Computed values

Ru3Co2Ga5 (R-3m); r²SCAN (remark: doubtful); average DOS within approximately ±0.2 eV of the Fermi level: 0.499 states/eV per atom